Q: What does HSE06 give for O-vacancy defect near the interface of an amorphous Hf0.5Zr0.5O2 film on amorphous SiO2 (0.3 Å from interface 1 in a-Hf0.5Zr0.5O2, coordinated by 1 Si and 1 Zr) (remark: one site in one model; a metastable level; this method missed its lab check)?
A: The ε(+1/0) − E_VBM, a-Hf0.5Zr0.5O2 is 2.43 eV, the conduction band minimum of amorphous Hf0.5Zr0.5O2 minus the (+1/0) charge transition level is 2.87 eV, the ε(+1/0) − E_VBM, a-SiO2 is 3.21 eV and the conduction band minimum of amorphous SiO2 minus the (+1/0) charge transition level is 4.26 eV.